Simulation summary

## orthorhombic Dy2 Ni1 Si2 (Immm)
DFT-r2SCAN results
remark: 4f moments left out
largest atomic moment: 0.10 μB
magnetisation: 0.07 T
size of the spin polarisation at Fermi level: 23 %
lead of parallel spins over the best other order: 7 meV per magnetic atom